Crystal & Space group & Method & Theoretical band-gap energy [eV] \\
\hline
Cs2TiO2S & Cmcm & HSE06 & 3.77 \\
PMCA copper zinc tin sulfide & - & HSE06 & 0.98 \\
beta-Ge3N4 & P63/m & GW (G0W0 from r2SCAN) & 4.02 \\
F$_2$Na$_4$NiO$_7$P$_2$ & Imma & HSE06 & 6.04 \\